First-principles data

CuTaS$_{2}$ (No. 160); r²SCAN; net magnetic moment μ 0.00 μB/atom
Li4SbF7 (F-43m); HSE06; theoretical E$_{g}$^dir 5.84 eV
RbTiCl$_{3}$ (No. 194); r2SCAN+rVV10; mean atomic volume 25.4 A^3/atom
K$_{2}$OsO$_{4}$ (No. 139); r²SCAN; mean atomic volume 14.3 A^3/atom